Calculated properties

W solute in NiAl in #221 (rich limits set by the pure elements or spontaneous vacancies, ignoring other compounds) was studied in r2SCAN (remark: this method missed its lab check; this route is in doubt), where its equilibrium activation energy for diffusion by the Ni vacancy mechanism, relative to its most stable site (Ni-rich limit) equals 5.28 eV and its Al-rich equilibrium activation enthalpy of diffusion via V_Ni, with its most stable site as the zero of energy equals 2.68 eV.